Computed values

Crystal  Case  Method  Remark  Activation barrier (from the adsorbed state) [eV]  Transition-state energy (relative to the separated reactants) [eV]  Reverse barrier (from the adsorbed products) [eV]
SiO₂(101) (α-cristobalite, 4.9 single silanols/nm²)  reaction O-GeH3* + H2O → O-GeH2(OH)* + H2 (co-reactant's ligand exchange; following O-H* + Ge2H6 → O-GeH3* + GeH4; the grafted Ge is bonded to one O of the surface; GeH3 = germyl), 1.63 nm² cell  HSE06-D3(BJ)//r2SCAN+rVV10  r2SCAN+rVV10 missed its lab check on barriers  1.89  1.20  1.80